Calculated properties

Compound  Symmetry  Functional  Calculated band gap Eg [eV]
CuHg2BS4  I-4  GW (G0W0 from r2SCAN)  1.10